W4IrRh3Ni16 (space group P-43m) | SG4 (remark: doubtful: it includes the strain energy of another functional's geometry) | mixing energy relative to WRhNi$_4$ and WIrNi$_4$ in the F$\bar{4}$3m structure: 0.394 meV/atom